| formula | symmetry | case | functional | remark | result |
|---|---|---|---|---|---|
| Sc2ZrTiAg8 intermetallic | I4/mmm | - | PBEsol | - | V/N 18 A^3/atom |
| CaScSe2 | P4/mmm | - | HSE06 | - | N(E) within ~0.2 eV of E_F 0.324 states/eV per atom; average Fermi velocity 6.689 10⁵ m/s |
| AgAl intermetallic | P4/nmm | - | HSE06 | - | calculated band gap E_g 0.0 eV |
| La2AgC | R-3m | - | HSE06 | - | V/N 25 A^3/atom |
| calcium zinc hafnium oxide CaZnHf2O6 | Imm2 | - | r2SCAN | - | calculated lowest direct bandgap 3.952 eV |
| IrAl2 intermetallic | Immm | - | PBEsol | - | N(E) within ~0.2 eV of E_F 0.182 states/eV per atom; average Fermi velocity 7.778 10⁵ m/s; modulus of rigidity (Hill average) 119.7 GPa; Hill Young's modulus E_H 297.6 GPa; directionally averaged bare plasma frequency 4.674 eV; direction-averaged ρλ 18.63 10⁻¹⁶ Ω m² |
| InAl2PAs2 | I-4m2 | -3% uniaxial strain along [110] | r2SCAN | without LO-TO splitting | highest Γ-point phonon frequency 412 cm^-1 |
| Cu4Ni intermetallic | C2/m | - | EAM (force field) | - | V/N 12 A^3/atom |
| BaSrGe4As4 | P2/m | - | vdW-DF3-opt1 | - | V/N 25 A^3/atom |
| Mg2AlNO2 | Cmc2_1 | - | HSE06 | doubtful | orientationally averaged effective hole mass (harmonic average) 4.551 mₑ |
| BaSr2Zn3O6 | C2 | at 4.5 GPa | r2SCAN+SOC | - | V/N 15 A^3/atom |
| copper silver nickel oxide Cu2AgNi3O6 | C2/m | - | r2SCAN | doubtful: the cell is unstable against strain in DFT | modulus of rigidity (Hill average) 59.44 GPa; Hill Young's modulus E_H 160.4 GPa; ν_H 0.349; speed of sound (longitudinal, polycrystalline) 6.026 km s⁻¹; polycrystalline transverse sound velocity 2.902 km s⁻¹; Debye temperature derived from elastic moduli 451.7 K |
| indium gallium aluminum arsenide In3GaAlAs5 | Cm | on the lattice of In3GaAlP5 | HSE06 | - | calculated lowest direct bandgap 1.582 eV |
| tantalum vanadium germanide TaVGe | Imma | - | PBEsol | - | bulk modulus B_0 205 GPa |
| CsRbHOBr | P1 | on the lattice of CsRbHOCl | SCAN0 | - | calculated band gap E_g 5.8 eV |
| Mg5CdSe6 | Cm | - | PET-OMat-S (machine-learned potential) | - | V/N 27 A^3/atom |